Computed values

crystal & space group & system & functional & result \\
\hline
Ir3Ge7-type trimolybdenum heptaantimonide & - & - & r2SCAN & average DOS within approximately ±0.4 eV of the Fermi level 0.816 states/eV per atom \\
cubic Co1 Ga1 Ge1 Ru1 & F-43m & Hg$_{Ga}$, 1 in 8 & vdW-DF3-opt1 & average DOS within approximately ±0.4 eV of the Fermi level 0.479 states/eV per atom \\
Y6GaTe5 & C2/m & neutral Te vacancy (site 2 of 3), 36-atom cell & HSE06 & average DOS within approximately ±0.4 eV of the Fermi level 0.398 states/eV per atom \\
monoclinic Co1 Mg1 N1 Ni2 & P2/m & - & r2SCAN & average DOS within approximately ±0.4 eV of the Fermi level 0.437 states/eV per atom; spin polarization near the Fermi level -33.23 %; max. atomic spin moment m$_{s}$ 1.501 μ_B \\